crystal; space group; system; functional; remark; result; experimental value
forsterite (Mg2SiO4); Pnma; -; r²SCAN; -; heat of formation -3.08 eV atom⁻¹; formation enthalpy = -2174.4 kJ/mol (forsterite, 298 K, assessed for consistency with phase equilibria)
tetragonal GaIn2Na; P4/mmm, no. 123; wavelength: 633, thickness: 10; PBEsol, from the optical spectrum; -; free-carrier plasma energy 8.81 eV; -
pyrochlore Ir2O7Tl2; -; -; r²SCAN; -; "calculated density 11.24 g cm⁻³; decomposition energy (negative if stable) -52 meV per atom; cohesion energy 4.38 eV atom⁻¹; total DOS at the Fermi energy 0.28 per eV per atom"; -
BaSn3S4; P21/c; -; r²SCAN+rVV10; -; volume 26.4 Å³ per atom; -
rhombohedral B2MgO6Ra2; R-3m, no. 166; -; HSE06, with r²SCAN's spin-orbit correction; -; calculated energy gap of the photodiode's absorbing layer 6.08 eV; -
MnCo2Ga4; R-3m; -; r²SCAN, for the best-conducting or the mean polarisation; above a zero of ε1 at 1.47 eV that is too damped to count; lowest plasmon energy ħω_p (highest-conductivity or averaged polarization) 16.03 eV; -
trigonal In2Ni2Sc; P-3m1, no. 164; -; r²SCAN+rVV10; -; volume 17.3 Å³ per atom; -
tetragonal Ga2MgSe4; I-4, no. 82; temperature: 300; Boltzmann equation in PET-MAD, on a structure that the potential relaxed and DFT didn't; -; "direction-averaged lattice thermal conductivity at 300 K from the phonon BTE with a machine-learning interatomic potential 7.35 W/m·K; lattice thermal conductivity along the most conductive direction at 300 K from the Boltzmann transport equation with a machine-learned potential 9.28 W/m·K; κ_L along the lowest-κ direction at 300 K (MLIP, BTE) 6.39 W/m·K; highest-to-lowest directional ratio of lattice thermal conductivity κ_l at 300 K obtained by solving the BTE with a machine learning potential (MLP) 1.45; average isotopically pure lattice thermal conductivity at 300 K (BTE, machine-learning potential) 7.60 W/m·K; mean relative phonon linewidth at 300 K (BTE, machine-learning potential) 0.80 %"; -
orthorhombic Al2GaN3; Cmc21, no. 36; temperature: 300, mass of: N, mass: 5.4; Boltzmann equation in r²SCAN, with N's mass set to 5.4; -; "share of κ_lat due to interband phonon tunnelling at 300 K (r2SCAN, Boltzmann equation, mass substitution on one element) 0.06 %; four-phonon scattering fraction for heat-carrying modes at 300 K from the Boltzmann transport equation with r2SCAN and an altered atomic mass for one element 1.4 %; phonon MFP at 50% κ_L accumulation at 300 K from the r2SCAN BTE with the atomic mass of one element modified 956.7 nm; lattice thermal conductivity along the a axis at 300 K from the Boltzmann transport equation in r2SCAN with the atomic mass of one element changed 159.04 W/m·K; κ_l,b (300 K, BTE, r2SCAN, mass substitution on one element) 163.31 W/m·K; phonon thermal conductivity in the c direction at 300 K from the BTE with r2SCAN force constants and one element assigned a different mass 174.82 W/m·K"; -
Ca4OF6; P42/nmc; (201) surface; r²SCAN; -; surface energy 0.59 J/m^2; -
La4GeS3; I4/mmm; -; isotropic Eliashberg theory in r²SCAN; -; T_c from the isotropic Eliashberg equations using r2SCAN with any SOC correction applied 0.0 K; -
orthorhombic Cd2MgSSe2 (100); Cmc21, no. 36; -; r²SCAN; -; surface energy 0.36 J/m^2; -
orthorhombic Br3InMn; Pnma, no. 62; -; r²SCAN+U+rVV10; -; "calculated density 4.81 g cm⁻³; decomposition energy (negative if stable) -2 meV per atom"; -
hcp Gd; P63/mmc; (20-21) surface; r²SCAN; -; E_vac − E_F 3.21 eV; Gd (P63/mmc): work function = 3.07 eV (thermionic)
TaNbSe; P4/nmm; -; r²SCAN+rVV10; -; volume 18.8 Å³ per atom; -
Na2Er(CO3)(PO4); P21/m; -; PBE0; without LO-TO splitting; highest phonon wavenumber at q = 0 (without LO–TO splitting) 1674 cm-1; -